First-principles data

r2SCAN ΔSCF run on rutile TiO2 (P42/mnm), Au on Ti's site, charge -3, atom: Ti with 6 O at 1.82 to 2.01 Å, 3.6 Å from the defect (remark: such values missed their lab check, which had only other elements) finished: initial-state part of the Ti 2p shift (relative to the perfect crystal) = -0.43 eV